formula & case & theory & result \\
\hline
reactant complex of the gas-phase abstraction Sc(acac)3 + OH → Sc(CH3C(O)CHC(CH2)O)(acac)2 + H2O & doublet; acac: acetylacetonate & ωB97X-D3(BJ) & entropy at 298 K and 1 bar relative to the separated reactants -124.6 J/(mol K); C-O distance (additional bond between the two reactants) 2.32 Å; C-O Mayer bond order (additional bond between the two reactants) 0.22; total Hirshfeld charge on the first reactant's atoms 0.16 e; net spin population on the first reactant's atoms 0.23 \\
the product complex of the gas-phase ligand exchange Hf(N(CH3)2)4 + AlH(CH3)2 → HfH(N(CH3)2)3 + Al(N(CH3)2)(CH3)2 & singlet & ωB97X-D3(BJ) & entropy at 298 K and 1 bar relative to the separated reactants -234.2 J/(mol K); N-Al distance (additional bond between the two reactants) 1.95 Å; N-Al Mayer bond order (additional bond between the two reactants) 0.54; total Hirshfeld charge on the first reactant's atoms 0.20 e \\
reactant complex of the gas-phase protolysis TaH3Cp2 + HCl → TaH2Cp2Cl + H2 & singlet spin state & ωB97X-D3(BJ) & entropy at 298 K and 1 bar relative to the separated reactants -129.8 J/(mol K); total Hirshfeld charge on the first reactant's atoms 0.08 e \\
intermediate of the gas-phase ligand exchange Ti(N(CH3)2)2Cl2 + BH3 → TiH(N(CH3)2)Cl2 + BH2N(CH3)2 & 2S+1 = 1, both reactant-side and product-side bonds present & ωB97X-D3(BJ) & entropy at 298 K and 1 bar relative to the separated reactants -190.2 J/(mol K); Ti-B distance (additional bond between the two reactants) 2.22 Å; Ti-B Mayer bond order (additional bond between the two reactants) 0.40; Ti-H distance (additional bond between the two reactants) 2.02 Å; Ti-H Mayer bond order (additional bond between the two reactants) 0.21; total Hirshfeld charge on the first reactant's atoms 0.14 e \\